DFT results

reaction 0.3617 W(s) + H2O(g) → 0.02128 W17O47(s) + H2(g) | RPBE//rev-vdW-DF2 (remark: not checked against measurements) | electronic reaction energy: -0.35 eV | reaction free energy with each gas at 1 bar (200 °C): -0.33 eV | reaction free energy with each gas at 1 bar (300 °C): -0.29 eV | reaction free energy with each gas at 1 bar (400 °C): -0.26 eV
product complex for the gas-phase ligand-exchange reaction BBr3 + Al(CH3)2Cl → BBr2Cl + Al(CH3)2Br, singlet | ωB97X-D3(BJ) | B-Br distance (bond that the reaction breaks): 2.11 Å | B-Br Mayer bond order (bond that the reaction breaks): 0.84 | Al-Cl distance (bond that the reaction breaks): 3.98 Å | Al-Cl Mayer bond order (bond that the reaction breaks): 0.00 | B-Cl distance (bond that the reaction forms): 1.78 Å | B-Cl Mayer bond order (bond that the reaction forms): 1.29
near-interfacial H_i defect in an a-La2O3/a-HfO2 stack, 3.8 Å into the amorphous HfO2 from interface 1, bonded to 1 O at charge +1, bonded to 2 Hf + 2 La at charge -1, Fermi level at the VBM of amorphous La2O3, against H2 molecules | HISS (remark: one site in one model; its depth differs with its charge; not checked against measurements) | formation energy (charge +1): -2.85 eV | formation energy (charge -1): 4.20 eV
CF3CO/Rh(100) adsorption system | RPBE//rev-vdW-DF2 (remark: the same calculation in rev-vdW-DF2 missed its lab check) | formation energy (against H2O(g), CH4(g), HF(g) and H2(g)): 4.66 eV
single Mo atom adsorbed at an A-type, square-microfaceted step of Au(111) | transition-state theory on RPBE with r2SCAN+rVV10's prefactor (remark: the same calculation in r2SCAN+rVV10 missed its lab check on barriers; the adatom is metastable, as it's lower once it enters or rearranges the surface) | rate per path of hopping on the terrace (25 °C): 1.8e+10 s⁻¹ | rate per path of hopping on the terrace (100 °C): 4.2e+10 s⁻¹
NV2 [P-31m], B_{i} center, most stable site, B taken from B2H6 with release of H2 | PBEsol on rescaled r2SCAN geometries (remark: not checked against measurements; the lowest interstitial has a host atom off its site, which may take a high barrier to reach; in the undisturbed crystal it would dissolve less, bind to vacancies more strongly and perhaps move faster) | solution energy (without zero-point energy): 0.71 eV | solution energy (with zero-point energy from r2SCAN): 0.41 eV
amorphous In-Ga-Zn oxide (In:Ga:Zn = 3:1:1), O atom (neighbours Ga at 1.83 Å (which has 4 O), Zn at 1.96 Å (3 O), In at 2.09 Å (5 O); 2.73 Å from the defect) at interstitial H (charge -1; as H on metal; nearest metals Zn at 1.6 Å, In at 1.9 Å, In at 3.0 Å, In at 3.4 Å and In at 3.5 Å) | LAK on r2SCAN geometries (remark: such values missed their lab check; a learned potential made the glass; usually not the lowest form at this charge; the sign means little, as η is near 1) | quadrupole coupling C_Q of ¹⁷O: 4.02 MHz | field-gradient asymmetry η: 0.91
hydroxylated (101) face of α-cristobalite SiO2 with 4.9 OH nm⁻² present as single silanols, band of the Hf-O stretch of OH bonded to Ga and Hf (mixed with the skeletal bend at Ga bonded to two C and two O; one mode per cell) at the reacting site after the step Hf-O-H* + GaMe3 → Hf-O-GaMe2* + CH4 (earlier: HfCl4 binds at O-H and loses Cl as HCl, then H2O replaces the grafted group's Cl with OH, releasing HCl (three times)), 1.6 nm² cell | r2SCAN+rVV10 (remark: the product may have lower forms) | mean length of the stretching bonds: 2.026 Å | Cartesian force constant between the bond's two atoms (along the bond): 14.6 eV/Å² | share of the named motion in the band: 55 %